Simulation summary

With HSE06-D3(BJ), we obtain for the band of the bend of OH bonded to Hf and Si (one mode per cell) at the reacting site after the step O-HfCl3* + H2O2 → O-HfCl2(OOH)* + HCl (earlier: HfCl4 binds at O-H and loses Cl as HCl) on hydroxylated α-cristobalite SiO$_2$(101) (single silanols, 4.9 OH/nm²) (lateral cell size 1.6 nm²) (remark: not checked against measurements; the product may have lower forms) an IR band intensity per simulation cell (electric field along the surface normal) of 120 km/mol.